{"formula": "monoclinic ZrO2", "case": "rhodium on the zirconium site (Rh_{Zr}), charge -2, spin 1/2, about C1 symmetry, nucleus: O with 3 Zr at 2.11 to 2.23 Å and 1 Rh at 2.19 Å, 2.19 Å from the atom with the most spin", "xc": "DD-PBE0 on HSE06 geometries", "remark": "this charge is never the stable one", "¹⁷O isotropic hyperfine coupling constant [MHz]": -21.2, "¹⁷O dipolar hyperfine coupling T (A∥ = a_iso + 2T) [MHz]": -2.36, "¹⁷O quadrupolar coupling constant CQ [MHz]": -2.43, "net spin within the atom's Voronoi cell [electrons]": 0.015}
{"formula": "HfZrO4", "sg": "Pc", "case": "Ga on Hf's site next to a vacancy of O, polar orthorhombic phase, Hf and Zr in alternate (001) planes, charge -2, spin 1/2, on the O site with 2 Hf and 1 Zr at a mean 2.11 Å, about C1 symmetry, nucleus: O with 2 Hf at 2.11 to 2.25 Å and 2 Zr at 2.16 to 2.20 Å, 2.2 Å from the atom with the most spin", "xc": "HSE06", "¹⁷O isotropic hyperfine coupling constant [MHz]": -8.07, "¹⁷O dipolar hyperfine coupling T (A∥ = a_iso + 2T) [MHz]": -5.32, "¹⁷O quadrupolar coupling constant CQ [MHz]": 1.14, "asymmetry parameter η": 0.80, "net spin within the atom's Voronoi cell [electrons]": 0.065, "atomic s spin population ρs (PAW sphere) [electrons]": 0.001}
{"formula": "HfO2", "sg": "#29", "case": "vacancy-scandium pair (V_{O}–Sc_{Hf}), charge +2, spin 1/2, on the O site with 3 Hf at a mean 2.10 Å, about C1 symmetry, nucleus: O with 3 Hf at 2.03 to 2.26 Å, 2.54 Å from the atom with the most spin", "xc": "HSE06", "remark": "the electron may be partly the host's own", "¹⁷O isotropic hyperfine coupling constant [MHz]": -16.9, "¹⁷O dipolar hyperfine coupling T (A∥ = a_iso + 2T) [MHz]": -18.5, "net spin within the atom's Voronoi cell [electrons]": 0.107, "atomic s spin population ρs (PAW sphere) [electrons]": 0.003, "p-projected spin magnetization within the atom's PAW sphere [electrons]": 0.096}
{"formula": "α-Al2O3", "sg": "#167", "case": "zinc-silicon pair (Zn_{Al}–Si_{Al}), charge +1, spin 1/2, about C1 symmetry, nucleus: O with 3 Al at 1.87 to 1.94 Å and 1 Zn at 2.06 Å, 2.56 Å from the atom with the most spin", "xc": "DD-PBE0 on HSE06 geometries", "¹⁷O isotropic hyperfine coupling constant [MHz]": -32.8, "¹⁷O dipolar hyperfine coupling T (A∥ = a_iso + 2T) [MHz]": -36.3, "¹⁷O quadrupolar coupling constant CQ [MHz]": -4.12, "net spin within the atom's Voronoi cell [electrons]": 0.213}
{"formula": "β-Ga2O3", "sg": "C2/m", "case": "Hf on Ga's site next to Li on Ga's site, charge +1, spin 1, on the Ga site with 4 O at a mean 1.84 Å and the Ga site with 6 O at a mean 2.00 Å, about C1 symmetry, nucleus: O with 3 Ga at 1.86 to 2.00 Å, 4.95 Å from the atom with the most spin", "xc": "HSE06", "¹⁷O isotropic hyperfine coupling constant [MHz]": -15.0, "¹⁷O dipolar hyperfine coupling T (A∥ = a_iso + 2T) [MHz]": -10.5, "¹⁷O quadrupolar coupling constant CQ [MHz]": 3.87, "asymmetry parameter η": 0.11, "net spin within the atom's Voronoi cell [electrons]": 0.118, "atomic s spin population ρs (PAW sphere) [electrons]": 0.004}
{"formula": "quartz (SiO2)", "sg": "#154", "case": "technetium on the silicon site (Tc_{Si}), charge 0, spin 1/2, about C2 symmetry, nucleus: O with 1 Si at 1.62 Å and 1 Tc at 1.85 Å, 1.85 Å from the atom with the most spin, mean of 2 alike", "xc": "DD-PBE0 on HSE06 geometries", "remark": "the ground state is unsure", "¹⁷O isotropic hyperfine coupling constant [MHz]": -2.45, "¹⁷O dipolar hyperfine coupling T (A∥ = a_iso + 2T) [MHz]": -9.68, "¹⁷O quadrupolar coupling constant CQ [MHz]": -4.40, "net spin within the atom's Voronoi cell [electrons]": 0.052}
{"formula": "HfSiO4", "sg": "#141", "case": "vacancy-lanthanum pair (V_{O}–La_{Hf}), charge +2, spin 1/2, about C1 symmetry, nucleus: O with 1 Si at 1.65 Å and 2 Hf at 2.10 to 2.88 Å, with the most spin", "xc": "r2SCAN on HSE06 geometries", "remark": "the defect's images may have set the spin's place; in a test radical the isotropic part was over 25% off the all-electron value", "¹⁷O isotropic hyperfine coupling constant [MHz]": -77.8, "¹⁷O dipolar hyperfine coupling T (A∥ = a_iso + 2T) [MHz]": -83.5}
{"formula": "anatase TiO2", "sg": "#141", "case": "vanadium on the titanium site, charge 0, spin 1/2, about Cs symmetry, nucleus: O with 2 Ti at 1.91 to 1.96 Å and 1 V at 2.00 Å, 2.0 Å from the atom with the most spin", "xc": "PBEsol on HSE06 geometries", "¹⁷O isotropic hyperfine coupling constant [MHz]": 3.36, "¹⁷O dipolar hyperfine coupling T (A∥ = a_iso + 2T) [MHz]": -0.59, "¹⁷O quadrupolar coupling constant CQ [MHz]": -1.71, "net spin within the atom's Voronoi cell [electrons]": 0.001}